DFT (r2SCAN) run on amorphous In-Ga-O with In:Ga = 1:2, O atom (bonded to 3 In and 1 Ga; 3.49 Å from the defect) at interstitial H (charge +1; as a hydroxyl; nearest metals Ga at 2.4 Å, In at 2.6 Å, In at 2.7 Å, In at 2.9 Å and Ga at 3.1 Å) (remark: not checked against measurements; a learned potential made the glass; without the cell's charged background, about 0.2 eV higher per unit of positive charge; with the core hole its sign may differ) finished: initial-state O 1s binding-energy shift (relative to its element's mean in the defect-free film) = 0.34 eV, initial-state O 1s binding-energy shift (relative to the same atom without the defect) = 0.29 eV